Calculations on MgWPt2 (space group P4/mmm) with DFT (PBEsol) (remark: without LO-TO splitting) yield an ω_max(Γ) of 282 cm^-1.